compound	symmetry	case	method	surface energy γ [J m⁻²]
In4IrLa(0 0 1) surface	Pmma	slab thickness = 22.3 Å	DFT (PBEsol)	0.95
Ga3Ti5(1 0 1) surface	I4/mcm	slab thickness = 4.4 Å	MACE-MPA-0 (machine-learned potential)	1.66